Simulation summary

Task: estimate the PET-MAD-S 1.6 (machine-learned potential) result for SnPbSSe in P3m1 (1 + 1 superlattice).
Answer: incompressibility 24 GPa

Q: What does MACE-MPA-0 (machine-learned potential) give for CdMnO2 in P3m1, #156 (remark: not the ground state)?
A: The incompressibility is 88 GPa.

Q: What does PET-OMat-S+D3(BJ) (machine-learned potential) give for ordered MoSTe0.5Se0.5 in R3m, #160 ((1,1) superlattice)?
A: The incompressibility is 58 GPa.

Task: estimate the MACE-MPA-0 (machine-learned potential) result for BaSrCuO2Te in P4/mmm, #123 ((2,2) superlattice).
Answer: incompressibility 59 GPa

Q: What does PET-MAD-S 1.6 (machine-learned potential) give for Cs4LiAgBi2 in Amm2, #38 ((2,2) superlattice)?
A: The incompressibility is 12 GPa.

Task: estimate the PET-OMat-S (machine-learned potential) result for ordered Zr0.5Ti0.5Si0.5Ge0.5 in Pm, #6 ((1,1) superlattice).
Answer: incompressibility 133 GPa

Q: What does PBE+D3(BJ) give for HfSeS in P-3m1, #164 ((4,4) superlattice)?
A: The incompressibility is 39 GPa.

Task: estimate the Stillinger-Weber (force field) result for ordered Zn0.5Hg0.5S0.5Te0.5 in P3m1, #156.
Answer: incompressibility 65 GPa

Q: What does SevenNet-l3i5 (machine-learned potential) give for ordered MgSn0.5Ge0.5O3 in Cm, #8 ((1,1) superlattice)?
A: The incompressibility is 106 GPa.

Q: What does PET-MAD-S 1.6 (machine-learned potential) give for Ta2SnPbS4 in P-3m1, #164 ((1,1) superlattice)?
A: The incompressibility is 68 GPa.

Task: estimate the GGA-PBEsol result for NaAgAu2O2 in Cmme, #67 ((1,1) superlattice).
Answer: incompressibility 63 GPa

Q: What does MACE-MPA-0 (machine-learned potential) give for ordered Rb0.5Na0.5HO in Pm, #6?
A: The incompressibility is 13 GPa.

Task: estimate the SevenNet-0 (machine-learned potential) result for AlZnFe2Co4 in P4/mmm, #123 ((1,1) superlattice).
Answer: incompressibility 185 GPa

Q: What does PET-OMat-S (machine-learned potential) give for RhNiCu in P3m1?
A: The incompressibility is 182 GPa.

Task: estimate the GGA-PBE result for PdNiSe4 in P2/m, #10.
Answer: incompressibility 48 GPa

Task: estimate the Stillinger-Weber (force field) result for ordered CdTe0.25S0.25Se0.5 in P3m1, #156 ((1,1) superlattice).
Answer: incompressibility 51 GPa

Q: What does Stillinger-Weber (force field) give for CdZn3SeSTe2 in P3m1 (1 + 1 superlattice)?
A: The incompressibility is 74 GPa.

Q: What does MACE-MPA-0 (machine-learned potential) give for NiAuZn2 in P4/mmm, #123?
A: The incompressibility is 128 GPa.

Q: What does SevenNet-0 (machine-learned potential) give for Li2CuHgSb2 in P3m1, #156 ((1,1) superlattice)?
A: The incompressibility is 52 GPa.

Task: estimate the PET-OMat-S (machine-learned potential) result for Hf3CN in R-3, #148.
Answer: incompressibility 193 GPa

Task: estimate the PET-OMAD-S (machine-learned potential) result for ordered Al0.5Ga0.5As0.5Sb0.5 in Pm, #6 ((1,1) superlattice).
Answer: incompressibility 55 GPa

Q: What does PET-OMat-S (machine-learned potential) give for Nb2Mo2W2IrPt in P1, #1 ((2,2) superlattice)?
A: The incompressibility is 248 GPa.

Q: What does GFN1-xTB (tight binding) give for ordered GaP0.5Sb0.25As0.25 in Cm, #8 ((1,1) superlattice)?
A: The incompressibility is 62 GPa.

Q: What does PET-OMAD-S (machine-learned potential) give for ordered Sc0.5Al0.25Ga0.25N in P3m1, #156 ((1,1) superlattice)?
A: The incompressibility is 158 GPa.

Q: What does GFN1-xTB (tight binding) give for Pb3CdTe2Se2 in Cm, #8 ((1,1) superlattice)?
A: The incompressibility is 72 GPa.

Task: estimate the optB88-vdW result for NbWMo6 in Pmmm, #47 ((1,1) superlattice).
Answer: incompressibility 253 GPa

Task: estimate the GFN1-xTB (tight binding) result for AlInGaP3 in Pm (1 + 1 superlattice).
Answer: incompressibility 71 GPa

Task: estimate the PET-OMat-S (machine-learned potential) result for Co4Mn2TiSb in P4/nmm, #129 ((2,2) superlattice).
Answer: incompressibility 151 GPa

Q: What does PET-MAD-S 1.6 (machine-learned potential) give for ordered Hf1.5Zr0.5SiN in Pm, #6?
A: The incompressibility is 147 GPa.

Q: What does MACE-MPA-0 (machine-learned potential) give for ordered Hf0.25Ti0.25Zr0.5N in Pmm2, #25 ((1,1) superlattice)?
A: The incompressibility is 247 GPa.

Q: What does PET-OMat-S (machine-learned potential) give for Ni2SeS in R3m (1 + 1 superlattice)?
A: The incompressibility is 110 GPa.

Task: estimate the MACE-MPA-0 (machine-learned potential) result for EuCd2SbAs in P-3m1, #164 ((2,2) superlattice).
Answer: incompressibility 45 GPa